Sc16Mo7PoO48 in Fmmm by r2SCANh -> atomic volume 11.7 Å³/atom
hexagonal K2Pb3(CO3)3F2 in #194 by r2SCAN+rVV10 -> density ρ 5.51 g/cm³, energy relative to competing phases 2 meV per atom, cohesive energy (E_coh) 5.11 eV per atom
Hg2Cd2ZnSe5 in I-4m2, interstitial Ga by a hydrogen-like model (on r2SCAN+rVV10's band mass) (remark: a hydrogen-like estimate) -> donor ionisation energy (E_C − E_D) 0.00 eV, ionisation energy of the defect's deepest level with respect to the closer band edge 0.04 eV
Sc2PtGe in P21/m by DFT (r2SCAN) -> total magnetic moment per atom 0.00 μB per atom
Ag2GeO3 in P212121 by DFT (PBEsol) -> enthalpy of formation -0.85 eV per atom
monoclinic La4Ti5Si4O22 in #12 by DFT (r2SCAN) -> modulus of rigidity (G) 77 GPa, E-modulus 199 GPa
hexagonal Hf2Ta2Al3 (0001) in #191 by DFT (r2SCAN) -> specific surface energy 2.30 J/m²
tetragonal NaZn2GaTe4 in #121 by r2SCAN+rVV10 -> total magnetic moment per atom 0.00 μB per atom